Crystal, System, Functional, Remark, BE(Y 3d5/2) relative to E_vac of the surface prior to adsorption (single-line experimental calibration) [eV]
"hydroxylated bixbyite Y2O3(111), with 3.1 bridging OH per nm²", "surface Y atom (bonded to 5 O, and to Cl of the adsorbate; 1.2 Å below the adsorbate-free surface's top heavy atom) beside reacted HfCl4 (split into Cl3Hf (on O and Y) and Cl (on Y)), coverage 0.52 per nm²", PBEsol ΔSCF on r2SCAN+rVV10 geometries, "its lab check passed, but had no case like this; its calibration, in a metal, may not carry over; other products may be lower; less sure for a transition metal in a compound", 159.94